At the HSE06 hybrid DFT level, a Sb_La center in A-lanthana (charge -1, spin 1/2, about Cs symmetry, nucleus: La with 7 O at 2.33 to 2.79 Å, 3.93 Å from the atom with the most spin) (remark: this charge is never the stable one; the isotropic part lacks core polarization) shows a ¹³⁹La Fermi contact hyperfine coupling of 7.27 MHz and a lanthanum-139 axial hyperfine parameter b (with A∥ = a + 2b) of 1.73 MHz.